{"compound": "Cs2Ag2SrBr6", "space_group": "C2/m", "method": "HSE06", "theoretical minimum direct band gap [eV]": 3.97, "theoretical energy gap including spin-orbit interaction [eV]": 3.79}
{"compound": "KYGeS₄", "space_group": "P2₁", "method": "r²SCAN+rVV10", "bandgap pressure coefficient α_P [meV/GPa]": -56.8, "theoretical volume deformation potential of the band gap a_V [eV]": 1.60, "theoretical dE_g^dir/d ln V [eV]": 0.26, "bulk modulus (K) [GPa]": 28.1}
{"compound": "HfCoGe", "space_group": "Pnma", "method": "r2SCAN", "net magnetic moment μ [Bohr magnetons per atom]": 0.31}
{"compound": "CsAgCu₂I₄", "space_group": "I222", "method": "r²SCAN+rVV10", "distance to the convex hull [meV atom⁻¹]": 75, "E_coh [eV atom⁻¹]": 2.80, "density ρ [g/cc]": 4.86, "formation enthalpy with spin-orbit coupling [eV atom⁻¹]": -0.530}
{"compound": "Sr₂YPt₄Ga₃", "space_group": "P-4m2", "method": "r2SCAN", "V_zz(Sr) [×10²¹ V/m²]": 2.62, "Sr quadrupolar asymmetry parameter η_Q": 0.25, "Sr quadrupolar coupling constant C_Q (absolute value) [MHz]": 19.3, "highest nuclear quadrupole resonance frequency of strontium [MHz]": 3.20, "V_zz(Y) [×10²¹ V/m²]": 6.08, "Y quadrupolar asymmetry parameter η_Q": 0.00}
{"compound": "TaNi₁₂Si₃", "space_group": "P4/mmm", "method": "r2SCAN", "mean net atomic charge of Ta from Bader analysis [e]": 1.37, "mean net atomic charge of Ni from Bader analysis [e]": -0.22, "mean net atomic charge of Si from Bader analysis [e]": 0.41}
{"compound": "Cs3Zr2P5S18", "space_group": "Cc", "method": "r²SCAN+rVV10", "electron DOS effective mass [mₑ]": 4.8, "effective conduction band density of states (300 K) [cm^-3]": 2.6e+20, "energy of the next conduction band above the lowest one [eV]": 0.00, "effective mass of a hole (m*_h) [mₑ]": 11, "hole DOS mass m_dh [mₑ]": 6.8, "effective valence band density of states (300 K) [cm^-3]": 4.5e+20}
{"compound": "C6H16GeI2P2", "space_group": "P-1", "method": "r²SCAN+rVV10", "occupied H 1s band center relative to the valence band maximum [eV]": -5.72, "5p-projected electron count per I site in the occupied bands": 5.5, "occupied I 5p band center relative to the valence band maximum [eV]": -1.09}
{"compound": "C₁₀H₁₅N₅O₄", "space_group": "P2₁", "method": "r²SCAN+rVV10", "E_f [eV atom⁻¹]": -0.33}
{"compound": "Sc4Pt3", "space_group": "R-3m", "method": "r2SCAN", "shear modulus of elasticity [GPa]": 50.1, "Young's modulus (Y) [GPa]": 132, "Poisson's ratio": 0.32, "density ρ [g/cc]": 9.31, "bulk modulus (K) [GPa]": 122, "universal elastic anisotropy index": 0.17}
{"compound": "SrPdBi₃", "space_group": "Pmn2₁", "method": "r²SCAN+rVV10", "Sr 4d partial density of states at the Fermi level per eV per Sr atom": 0.23, "Pd 4d partial density of states at the Fermi level per eV per Pd atom": 0.24, "Bi 6s partial density of states at the Fermi level per eV per Bi atom": 0.047, "Bi 6p partial density of states at the Fermi level per eV per Bi atom": 0.51}
{"compound": "Ti₅Pt₆Al", "space_group": "Cmmm", "method": "r2SCAN", "mean net atomic charge of Ti from Bader analysis [e]": 1.42, "mean net atomic charge of Pt from Bader analysis [e]": -1.47, "mean net atomic charge of Al from Bader analysis [e]": 1.74}
{"compound": "MgV₃(SO₄)₆", "space_group": "P1", "method": "r²SCAN+U", "3d-projected electron count per V site in the occupied bands": 3.0, "occupied V 3d band center relative to the valence band maximum [eV]": -2.82, "3p-projected electron count per S site in the occupied bands": 1.2, "occupied S 3p band center relative to the valence band maximum [eV]": -7.51, "2p-projected electron count per O site in the occupied bands": 4.9, "occupied O 2p band center relative to the valence band maximum [eV]": -4.25}
{"compound": "MgRhSn", "space_group": "P4/nmm", "method": "r2SCAN", "imaginary part of the interband dielectric function at 3 eV": 7.4, "imaginary part of the interband dielectric function at 5 eV": 6.7}
{"compound": "Hf₃Nb₂In₃", "space_group": "Immm", "method": "r2SCAN", "nearest-neighbour bond length d(Nb–In) [angstrom]": 2.97, "nearest-neighbour bond length d(Hf–In) [angstrom]": 2.98}
{"compound": "Ag₂₅Bi₃O₁₈", "space_group": "P-3", "method": "r2SCAN", "effective mass of electrons [mₑ]": 0.66}
{"compound": "PtB", "space_group": "R-3m", "method": "r2SCAN", "absorption cross section per particle volume (C_abs/V) for a small sphere immersed in water, 400 to 700 nm [μm²/μm³]": 15, "absorption cross section per particle volume (C_abs/V) for a small sphere immersed in water, 700 to 1350 nm [μm²/μm³]": 6.5}
{"compound": "ErWO4Cl", "space_group": "C2/m", "method": "HSE06", "remark": "4f levels left out", "theoretical minimum direct band gap [eV]": 4.84, "theoretical energy gap including spin-orbit interaction [eV]": 4.41, "theoretical minimum direct band gap with spin-orbit coupling [eV]": 4.78}
{"compound": "Rb5NpS6", "space_group": "C2/m", "method": "r²SCAN+rVV10", "nearest-neighbour bond length d(Np–S) [angstrom]": 2.50, "nearest-neighbour bond length d(Rb–S) [angstrom]": 3.20}
{"compound": "V₅Mo₄Pd", "space_group": "P4/mmm", "method": "r2SCAN", "mean-field estimate of the ordering temperature [K]": 212, "T_CW [K]": 212, "spin wave (SW) bandwidth W_SW [meV]": 214}
{"compound": "BiVO₄", "space_group": "C2", "method": "r²SCAN shifted to the HSE06 gap with spin–orbit coupling", "real part of the refractive index for E ∥ b at 589 nm": 2.13, "refractive index at 589 nm at 4° to the c axis": 2.17, "refractive index (589 nm, nearly ⊥ bc plane)": 2.37, "expt.": "BiVO4 (phase not stated): refractive index 2.45 (single crystal, at 670 nm, mean refractive index)"}
{"compound": "Ni₅AuTe₈", "space_group": "F-43m", "method": "r2SCAN", "atomic volume [Å^3/atom]": 22.9}
{"compound": "C₁₂H₁₂CuN₂O₇S", "space_group": "P-1", "method": "r²SCAN+rVV10", "mean net atomic charge of N from Bader analysis [e]": -1.35, "mean net atomic charge of H from Bader analysis [e]": 0.30, "mean net atomic charge of Cu from Bader analysis [e]": 1.27, "mean net atomic charge of C from Bader analysis [e]": 0.30, "mean net atomic charge of O from Bader analysis [e]": -1.30, "mean net atomic charge of S from Bader analysis [e]": 3.38}
{"compound": "VAsO₂Cl", "space_group": "P2₁/m", "method": "r²SCAN+U", "effective mass of electrons [mₑ]": 1.60}